{"compound": "Ag₂InGaSe₂Te₂", "space_group": "C2", "system": "+3% biaxial strain in the (001) plane", "method": "GGA-PBEsol", "softest optical mode frequency at q = 0 (negative if unstable) [cm⁻¹]": 26.88}
{"compound": "CaMnF₆", "space_group": "R-3", "system": "-4.5% uniaxial strain along [0001]", "method": "SevenNet-l3i5 (machine-learned potential)", "softest optical mode frequency at q = 0 (negative if unstable) [cm⁻¹]": 41.09}
{"compound": "NaGaAs", "space_group": "C2/m", "system": "-3% biaxial strain in the (001) plane, other dimensions held", "method": "B3LYP", "softest optical mode frequency at q = 0 (negative if unstable) [cm⁻¹]": 81.50}
{"compound": "Mo₃S₄SeTe", "space_group": "Cm", "system": "at 4 GPa", "method": "r2SCAN+D3(BJ)", "softest optical mode frequency at q = 0 (negative if unstable) [cm⁻¹]": 100.7}
{"compound": "Ge4Si3C", "space_group": "Pm", "system": "-3.6% biaxial strain in the (100) plane", "method": "GGA-PBEsol", "softest optical mode frequency at q = 0 (negative if unstable) [cm⁻¹]": 41.40}
{"compound": "CaPdGa₂Pb", "space_group": "I4mm", "method": "r²SCAN", "softest optical mode frequency at q = 0 (negative if unstable) [cm⁻¹]": 54.00}
{"compound": "Cu₂Al", "space_group": "C2/m", "system": "on the lattice of Ag2Al", "method": "r²SCAN", "softest optical mode frequency at q = 0 (negative if unstable) [cm⁻¹]": 45.88}
{"compound": "hexagonal NbB₂", "system": "+1.2% shear strain between [11-20] and [0001]", "method": "r²SCAN", "softest optical mode frequency at q = 0 (negative if unstable) [cm⁻¹]": 422.3}